formula; symmetry; system; method; result
NbAl; C2/m; -; GGA-PBEsol; "calculated density 5.989 g/cm³; average nearest-neighbor distance ⟨d_NN⟩ 2.776 Å; lattice parameter a 10.69 Å; lattice parameter b 2.794 Å; lattice parameter c 5.024 Å; conventional unit-cell parameter β 117.6 °"
δ-WN; P-6m2; on the lattice of WC; GGA-PBEsol; "mean density of states in a window of roughly ±0.2 eV centred on E_F 0.499 states/eV per atom; mean Fermi velocity ⟨v_F⟩ 7.060 10⁵ m/s"
BeSc₂P₂S; P-6m2; -; r²SCAN; CBM effective mass 0.64 m₀
NiCuIn; P3m1; -; r²SCAN; V/N 14.9 Å3/atom